First-principles data

Compound  Space group  Method  Remark  Result
Ba2US6  P42/nmc  r²SCAN  the magnetic order is undecided  maximum magnetic moment on an individual atom 1.88 μB; saturation magnetization 0.10 T; energy gain of the FM state over the most stable alternative spin configuration 0.0 meV per magnetic atom
BaHf7AsO16  P1  r²SCAN  the magnetic order is undecided  maximum magnetic moment on an individual atom 0.15 μB; saturation magnetization 0.04 T
Lu7Nb8CrC16  P-1  GGA-PBEsol  -  maximum magnetic moment on an individual atom 1.69 μB; saturation magnetization 0.00 T; spin polarization ratio at the Fermi energy (absolute value) 0.00 %; energy gain of the FM state over the most stable alternative spin configuration -10 meV per magnetic atom
Mn5Fe  C2/m  r²SCAN  -  maximum magnetic moment on an individual atom 3.69 μB; saturation magnetization 0.00 T; spin polarization ratio at the Fermi energy (absolute value) 0.00 %
Fe5RhGa6  Cmmm  r²SCAN  -  maximum magnetic moment on an individual atom 2.77 μB; saturation magnetization 0.12 T; spin polarization ratio at the Fermi energy (absolute value) 6 %; energy gain of the FM state over the most stable alternative spin configuration -120 meV per magnetic atom
Hf6Co16Ge7  Fm-3m  r²SCAN+rVV10  -  maximum magnetic moment on an individual atom 1.24 μB; saturation magnetization 0.00 T; spin polarization ratio at the Fermi energy (absolute value) 0.00 %; energy gain of the FM state over the most stable alternative spin configuration -35 meV per magnetic atom
Rb8Li8Mg7CoO16  Cm  r²SCAN  the magnetic order is undecided  maximum magnetic moment on an individual atom 2.36 μB; saturation magnetization 0.06 T; energy gain of the FM state over the most stable alternative spin configuration -1 meV per magnetic atom
Sc5Co2In4  Pbam  r²SCAN  -  maximum magnetic moment on an individual atom 1.03 μB; saturation magnetization 0.00 T; spin polarization ratio at the Fermi energy (absolute value) 0.00 %; energy gain of the FM state over the most stable alternative spin configuration -10 meV per magnetic atom